Computed values

Crystal; Symmetry; Method; Result
Hf2PtSe6; P-3m1, No. 164; optB88-vdW; calculated band gap 0.26 eV
BTe; P-3m1, No. 164; r2SCAN+D3(BJ); volume 21.1 Å³/atom